First-principles data

Formula; Space group; Functional; Computed electronic band gap [eV]; expt.
K16Mo7O29; Pm; HSE06 hybrid DFT; 2.18; -
tetragonal Mg₃ZnTe₄; I4̄2m, no. 121; HSE06 hybrid DFT; 2.98; -
Mg4N2Te; Fd-3m; HSE06 hybrid DFT; 3.22; -
Ca2ZrSnN4; P2/c; r²SCAN+D3; 1.83; -
orthorhombic La₂ThHfO₇; Cmcm, no. 63; HSE06 hybrid DFT; 5.12; -
RaSn2O5; P-1; HSE06 hybrid DFT; 4.00; -
lithiated spinel LiVO₂; -; r2SCAN meta-GGA; 0.35; -
tetragonal Ba₄LaAsS₄; I4/m, no. 87; HSE06+D3; 1.41; -
monoclinic Sc₆As₅S; C2/m, no. 12; r2SCAN meta-GGA; 0.00; -
hexagonal LaAl₃C₃; P6₃/mmc, no. 194; HSE06 hybrid DFT; 0.00; -
Ag2SiO3; Cmc21; HSE06+D3; 1.77; -
triclinic AgBi₂TaTe₂O₁₀; P1̄, no. 2; DD-r²SCANH with spin-orbit coupling; 4.09; -
trigonal KBa₂BiI₂; P3̄m1, no. 164; r²SCANh; 1.91; -
rhombohedral Li₂MoO₄; R3̄, no. 148; HSE06 hybrid DFT; 6.13; -
L21 MgNi₂Sn; -; HSE06 hybrid DFT; 0.00; -
tetragonal LuAsO₄; I4₁/amd, no. 141; HSE06 hybrid DFT; 6.03; -
orthorhombic In₂TiO₅; Cmcm, no. 63; HSE06 hybrid DFT; 4.22; -
orthorhombic Ti₄VC₂N₃; Immm, no. 71; r2SCAN meta-GGA; 0.00; -
olivine Mg₂GeO₄; -; HSE06 hybrid DFT; 5.50; Mg2GeO4 (spinel, Fd-3m): optical gap 5.1 eV (film, spectroscopic ellipsometry)
monoclinic Mg₆TiO₈; C2, no. 5; HSE06 hybrid DFT; 4.86; -
PbZn6Pd7F42; R-3; r²SCAN0; 3.95; -
monoclinic Bi₂O₃; P2₁/m, no. 11; r²SCAN+rVV10; 2.74; Bi2O3 (α, monoclinic, P21/c): band gap 2.8 eV
orthorhombic YIrS₃; Cmcm, no. 63; r2SCAN meta-GGA; 0.75; -
trigonal HfGe₂O₆; P3̄1m, no. 162; r2SCAN meta-GGA; 4.63; -
monoclinic (NH₄)₂C₄O₄; C2/m, no. 12; HSE06 hybrid DFT; 4.37; -
orthorhombic Li₄CdZnIn₄Se₄S₆; Pmc2₁, no. 26; HSE06 hybrid DFT; 2.08; -
tetragonal Hg₃(BF₄)₂S₂; I4̄, no. 82; HSE06+D3; 1.62; -
rhombohedral CoCrO₃; R3̄, no. 148; HSE06 hybrid DFT; 3.89; -
orthorhombic LiSr₄AgAs₂Te₂; Pmmn, no. 59; r²SCAN+rVV10; 1.23; -
ScTiSb; P63/mmc; r²SCAN+rVV10; 0.00; -
Ba22PbHgW8O48; P-1; r²SCANh; 3.53; -
rhombohedral Sr₉Pb₃Ir₈O₃₆; R3, no. 146; HSE06 hybrid DFT; 1.74; -